DFT results

Formula & Symmetry & System & Functional & Result \\
\hline
BaGeF & R$\bar{3}$m & - & r2SCAN meta-GGA & density ρ 5.298 g/cm³; average nearest-neighbor distance 2.656 Å; a 4.278 Å; cell parameter along the c axis 27.16 Å; average distance from the Ge site to the atoms in its nearest-neighbour shell 2.647 Å \\
ScAl$_{6}$GaN$_{8}$ & P3m1 & - & r2SCAN meta-GGA & density ρ 3.666 g/cm³; average nearest-neighbor distance 1.906 Å; a 3.157 Å; cell parameter along the c axis 20.39 Å; mean Al-site bond distance (CN = 4) 1.906 Å \\
Ag$_{8}$CuSn$_{3}$ & P3m1 & at a pressure of 1 GPa & r²SCAN+D3(BJ) & density ρ 9.527 g/cm³; average nearest-neighbor distance 2.833 Å; shortest Cu–neighbor distance in the first coordination shell 2.621 Å; maximum first-shell bond length around copper 2.627 Å; ΔV/V -1.385 % \\
Ag$_{4}$Pt$_{4}$Bi & I4/mmm & - & r2SCAN meta-GGA & density ρ 15.21 g/cm³; average nearest-neighbor distance 2.785 Å; a 8.585 Å; cell parameter along the c axis 4.208 Å; mean Pt-site bond distance (CN = 12) 2.875 Å \\
RuSiO$_{4}$ & Cmmm & - & r2SCAN meta-GGA & density ρ 5.861 g/cm³; average nearest-neighbor distance 1.808 Å; a 6.281 Å; unit-cell parameter b 6.439 Å; cell parameter along the c axis 2.706 Å; mean Si-site bond distance (CN = 6) 1.775 Å \\
HfTiNbGa & P4mm & - & r2SCAN meta-GGA & density ρ 9.036 g/cm³; average nearest-neighbor distance 2.823 Å; a 3.365 Å; cell parameter along the c axis 6.312 Å; mean Ga-site bond distance (CN = 14) 3.044 Å \\
Zr$_{2}$BC & Cmcm & - & r2SCAN meta-GGA & density ρ 6.311 g/cm³; average nearest-neighbor distance 2.186 Å; a 3.429 Å; unit-cell parameter b 19.28 Å; cell parameter along the c axis 3.268 Å; mean C-site bond distance (CN = 6) 2.342 Å \\
Ca2MgMoO6 & C2/m & - & DFT (PBEsol) & density ρ 4.284 g/cm³; average nearest-neighbor distance 2.002 Å; a 9.400 Å; unit-cell parameter b 5.466 Å; cell parameter along the c axis 5.468 Å; β (conventional cell) 125.1 degrees \\